- bare Si(001) slab with the (2×1) reconstruction, band of the Si-H stretch of SiH3 bonded to C (the higher in wavenumber of 2 such; one mode per cell) at the reacting site after the step SiH4(g) → SiH3* + H* (at the two atoms of one dimer (bare Si and bare C)), 2.4 nm² supercell: r2SCAN+rVV10 (remark: not checked against measurements; this method's intensities are noisy on Si and Ge, and weak ones by twofold or more; the structure has an imaginary mode, so may not be a minimum; the product may have lower forms) absolute IR intensity A per cell (E-field perpendicular to the surface) 31 km/mol